According to PET-MAD-S 1.6 (machine-learned potential), tetragonal copper mercury iodide has a ΔE_f of -0.41 eV per atom.
At the AM05 level, In2GaAlO6 (P-6m2) (remark: doubtful: it includes the strain energy of another functional's geometry) shows a ΔE_f of -1.97 eV per atom.
According to DFT-HSE06, Rh2ZnB2 (I4/mmm) has a ΔE_f of -0.47 eV per atom.
According to DFT-r2SCAN, Al7P4SbAs2 (P1) has a ΔE_f of -0.62 eV per atom.
At the LAK level, TlKRb₂I₄ (P2/m, no. 10) (remark: doubtful: it includes the strain energy of another functional's geometry) shows a ΔE_f of -1.63 eV per atom.
At the MS-PBEl level, AlGaInSc (Pmmm, no. 47) (remark: doubtful: it includes the strain energy of another functional's geometry) shows a ΔE_f of -0.41 eV per atom.
According to r2SCAN+SOC, Ru₅NbSi₄ (P4/mmm, no. 123) (remark: doubtful: it includes the strain energy of another functional's geometry) has a ΔE_f of -0.61 eV per atom.
At the DFT-r2SCAN level, SnCu₅ (C2, no. 5) shows a ΔE_f of 0.05 eV per atom.
At the DFT-PBEsol level, Hg₃SSeTe (P3m1, no. 156) shows a ΔE_f of -0.16 eV per atom.
At the DFT-PBEsol level, CsNa₄I₅ (Immm, no. 71) shows a ΔE_f of -1.43 eV per atom.
At the MACE-MPA-0 (machine-learned potential) level, Co₇Mn (P4/mmm, no. 123) shows a ΔE_f of 0.02 eV per atom.
According to PET-OMAD-S (machine-learned potential), InPd₂La (R3̄m, no. 166) has a ΔE_f of -0.75 eV per atom.
At the MS2 level, AlTl₂AgF₆ (Fm3̄m, no. 225) (remark: doubtful: it includes the strain energy of another functional's geometry) shows a ΔE_f of -2.20 eV per atom.
According to PBEsol+D3(BJ), InAsS4 (I-4) (remark: doubtful: it includes the strain energy of another functional's geometry) has a ΔE_f of -0.27 eV per atom.
At the optB88-vdW level, ReNbSe₂Te₂ (P3m1, no. 156) shows a ΔE_f of -0.30 eV per atom.
At the DFT-PBEsol level, Ba2MgInAu4Zn4 (C2/m) shows a ΔE_f of -0.46 eV per atom.
At the DFT-PBEsol level, Pd₂SrBaGe₆ (Amm2, no. 38) shows a ΔE_f of -0.63 eV per atom.
At the DFT-r2SCAN level, InPO₄ (indium(III) phosphate) (I4̄, no. 82) shows a ΔE_f of -2.18 eV per atom.
According to PET-OMAD-S (machine-learned potential), AgHg2GaSe3S (Cm) has a ΔE_f of -0.31 eV per atom.
According to SevenNet-0+D3(BJ) (machine-learned potential), PdCaO₃ (Cmcm, no. 63) has a ΔE_f of -1.56 eV per atom.
According to DFT (LDA), In₆Pd (P4/mmm, no. 123) (remark: doubtful: it includes the strain energy of another functional's geometry) has a ΔE_f of -0.12 eV per atom.
At the RPA@r2SCAN level, AlSe (aluminum monoselenide) (P6₃/mmc, no. 194) shows a ΔE_f of -0.50 eV per atom.
At the DFT-PBEsol level, PtY₃Mg₃Si₂ (P6̄2m, no. 189) shows a ΔE_f of -0.79 eV per atom.
At the mBEEF level, SnPb₂SrTe₄ (P4/mmm, no. 123) shows a ΔE_f of -0.74 eV per atom.
Experimentally, SrO (Fm-3m) has a formation enthalpy of -141.2 kcal/mol, or -3.062 eV/atom. According to RPA@r2SCAN, rock-salt SrO (Fm-3m) has a ΔE_f of -3.03 eV per atom.
At the N12 level, Sc3SbSe2Te4 (R3m) (remark: doubtful: it includes the strain energy of another functional's geometry) shows a ΔE_f of -0.95 eV per atom.
At the DFT-HSE06 level, LaNiCuSi (P63mc) (remark: doubtful: it includes the strain energy of another functional's geometry) shows a ΔE_f of -0.53 eV per atom.
According to SCAN, Ti₅HfC₆ (P3̄m1, no. 164) (remark: doubtful: it includes the strain energy of another functional's geometry) has a ΔE_f of -1.02 eV per atom.
At the TM level, RbCO₃ (R3̄c, no. 167) shows a ΔE_f of -1.36 eV per atom.
According to DFT-r2SCAN, ZnLiRbSe₂ (I4̄m2, no. 119) has a ΔE_f of -1.27 eV per atom.
At the DFT-PBEsol level, SnGeC₄ (P3m1, no. 156) shows a ΔE_f of 0.99 eV per atom.
According to DFT (LDA), Zn₃CuIr₂ (Cmmm, no. 65) has a ΔE_f of -0.22 eV per atom.